First-principles data

## Ta4Nb3Rh (P4/mmm)
DFT-r2SCAN results
resistivity–mean free path product along the worst axis: 12.8 ×10⁻¹⁶ Ω m²

## RbEuPS₄ (P2₁/m, #11)
r2SCAN+U results
average europium spin moment with its induced spin polarisation included: 6.98 μ_B

## NaSrSb (P6̄2m, #189)
r2SCAN+rVV10 results
theoretical VBM–CBM gap: 1.41 eV

## La₃RuCu (C2/m, #12)
DFT-r2SCAN results
resistivity–mean free path product along the worst axis: 38.3 ×10⁻¹⁶ Ω m²

## Ca₅CuAg₂ (Pbam, #55)
DFT-r2SCAN results
E_f: -0.14 eV per atom

## VCo₂Pt₆ (Fmmm, #69)
DFT-r2SCAN results
shortest Co–Pt bond length: 2.62 angstrom
shortest V–Pt bond length: 2.63 angstrom

## Mn₃CoAsP₃ (Pm, #6)
DFT-r2SCAN results
mean atomic volume: 12.8 Å3/atom

## Ac₂CrTeO₈ (P1̄, #2)
DFT-r2SCAN results
Vzz(Cr): 8.19 ×10²¹ V/m²
EFG asymmetry (Cr): 0.35
absolute value of the nuclear quadrupole coupling constant of chromium: 29.7 MHz
max. NQR freq. (Cr): 15.2 MHz
Vzz(Ac): -22.7 ×10²¹ V/m²
EFG asymmetry (Ac): 0.12

## MgGaIO₆ (P3̄1c, #163)
DFT-r2SCAN results
mean atoms-in-molecules (AIM) basin volume for Mg: 5.1 Å3
mean atoms-in-molecules (AIM) basin volume for Ga: 6.8 Å3
mean atoms-in-molecules (AIM) basin volume for I: 8.2 Å3
mean atoms-in-molecules (AIM) basin volume for O: 13.0 Å3

## Hf₃Zr₃NbN₈ (R3̄m, #166)
DFT-r2SCAN results
ratio of absorption cross-section to particle volume for a small sphere suspended in water at wavelengths of 400 to 700 nm: 39 μm²/μm³
ratio of absorption cross-section to particle volume for a small sphere suspended in water at wavelengths of 700 to 1350 nm: 4.0 μm²/μm³

## Pb5Ge3O11 (P3)
DFT-r2SCAN results
shear modulus G: 22.9 GPa
Young's modulus (Y): 57.0 GPa
negative ratio of transverse to axial strain: 0.25
mass per unit volume: 7.25 g/cc
bulk modulus under hydrostatic loading: 37.5 GPa
elastic anisotropy index Aᵁ: 0.22
observed: shear modulus 23.82 GPa (trigonal, single crystal, 298 K, Hill average of single-crystal constants, adiabatic, ultrasonic pulse), Poisson's ratio 0.249 (trigonal, single crystal, 298 K, Hill average of single-crystal constants, adiabatic, ultrasonic pulse), density 7.33 g/cm³ (single crystal), bulk modulus 39.51 GPa (trigonal, single crystal, 298 K, Hill average of single-crystal constants, adiabatic, ultrasonic pulse)

## Ra₂FeWO₆ (I4/mmm, #139)
DFT-HSE06 results
theoretical smallest direct gap: 2.37 eV
theoretical SOC-corrected band gap: 2.35 eV